Computed values

With r2SCAN meta-GGA, we obtain for the (010) ZnCu2SiS3Se surface in #8 (11.1 Å thick layer) an electron affinity of 3.82 eV.
Calculations on the (10-10) CuRh4Sc3 surface in #166 (5.1 Å thick layer) with HSE12 (remark: doubtful: it includes the strain energy of another functional's geometry) yield a surface energy of 2.01 J/m².
With SevenNet-l3i5 (machine-learned potential), we obtain for the (110) Pt4Fe surface in #87 (8.7 Å thick layer) a surface energy of 1.56 J/m².
With HSE06 hybrid DFT, we obtain for Ga_Ge (4-fold site) in Au4MgSr2Ge3 in #21 (substituted fraction x = 1/9) (remark: doubtful: it includes the strain energy of another functional's geometry) a substitution energy of -0.16 eV.
Calculations on the (001) Sn6Rh4La surface in #121 (4.8 Å thick layer) with BLYP yield a density of states within about 0.2 eV of the Fermi level of 0.448 states/eV per atom.
Calculations on IrRh5Sn8 in P-1 with SevenNet-0 (machine-learned potential) yield a transverse speed of sound in a polycrystal of 1.772 km/s and an elastic Debye temperature of 218.1 K.
Calculations on V_Ir^× in Rh3Ir in #47 (32-atom supercell, Ir-rich conditions) with r2SCAN meta-GGA yield a formation energy of 1.78 eV.
With HSE06 hybrid DFT, we obtain for the (101) In4CuNi surface in #123 (14.3 Å thick layer) (remark: doubtful: it includes the strain energy of another functional's geometry) a surface energy of 0.90 J/m².